Calculated properties

1. ordered WSe₁.₂₅Te₀.₇₅ [Cm]: PET-MAD-S 1.6+D3(BJ) (machine-learned potential) E_f -0.40 eV atom⁻¹
2. Na₄SiCO₆ [C2]: PBE V/N 13.2 Å^3/atom
3. CaHgAs [P63/mmc]: SevenNet-0 (machine-learned potential) E_f -0.56 eV atom⁻¹
4. TiRuO₃ [R3c]: PW91 V/N 10.4 Å^3/atom
5. Sr2PbZrO6 [P4/mmm], at 3 GPa: PBEsol (V − V0)/V0 -1.949 %
6. In₂GaP₃ [Cm], -0.5% (001) biaxial strain: PET-OMAD-S (machine-learned potential) strain energy Es 0.535 meV per atom, half-trace of the in-plane stress tensor (compression negative) -0.720 GPa
7. HgZn₂S₃ [P3m1], +1% (0001) biaxial strain: r2SCAN calculated Eg (direct) 0.803 eV
8. ZrCoGe₂Si₂ [R3m]: r2SCAN V/N 16.3 Å^3/atom